Task: estimate the r²SCAN+rVV10 result for the reaction Mo(CO)6 → Mo(CO)5* + CO at a full inhibitor layer of butyl(dimethylamino)dimethylsilane (bound by SiMe2(nBu)(NMe2) + H* → SiC6H15* + C2H7N; 2.1 per nm²) on amorphous SiO2 with 4.1 OH/nm² (slab cell with a surface area of 1.45 nm²) (remark: one patch of a glass that a learned potential made; the slab has a lower form).
Answer: Bader charge of the reacting O atom at the transition state -1.47 e, Bader charge of the reacting Mo atom at the transition state 1.41 e and Bader charge of the reacting C atom at the transition state 1.18 e